We ran r²SCAN+rVV10 on RbZn2AlAs2Se [P42/mmc] and found that its formation energy is -0.65 eV per atom.
When orthorhombic Rh5CeAs3 [Cmcm] is calculated with DFT (PBE), the formation energy is -0.61 eV per atom.
We ran r2SCAN meta-GGA on tetragonal Pt2HfMgSb2 [I-42d] and found that its formation energy is -0.96 eV per atom.
We ran r2SCAN meta-GGA on monoclinic ThLaPS3 [Pc] and found that its formation energy is -1.97 eV per atom.
When rhombohedral Be8Ni2LiB [R3m] is calculated with r2SCAN meta-GGA, the formation energy is -0.19 eV per atom.
We ran r2SCAN meta-GGA on tetragonal AuTlI2 [I41/amd] and found that its formation energy is -0.32 eV per atom.
We ran r2SCAN meta-GGA on monoclinic FeMn2Sr8N8 [C2/m] and found that its formation energy is -0.85 eV per atom.
When FeMoO5 [P-1] is calculated with r²SCAN+U, the formation energy is -1.52 eV per atom.